Simulation summary

Compound; Space group; Case; Method; Result
cubic CSi7; P-43m; arsenic replacing carbon, 1 in 4; PBE; "lattice constant a 5.263 Å; mean distance from the doped site to its 4 nearest neighbours 2.501 Å; change in volume per atom 4.002 %"
rhombohedral Al2GaIn4P7; R3m; -; PBEsol; "lattice constant a 4.028 Å; lattice constant c 69.19 Å"
cubic H6Mg2Os; Fm-3m; sodium replacing magnesium, 1 in 16; r2SCAN; "lattice constant a 6.663 Å; mean distance from the doped site to its 12 nearest neighbours 2.392 Å; change in volume per atom 1.366 %"
TaMoSe3Te; P3m1; Sb substituting for Se (site 2 of 3), 8.33% Sb; rev-vdW-DF2; "lattice constant a 3.401 Å; lattice constant c 13.49 Å; mean distance from the doped site to its 3 nearest neighbours 2.840 Å; change in volume per atom 0.192 %"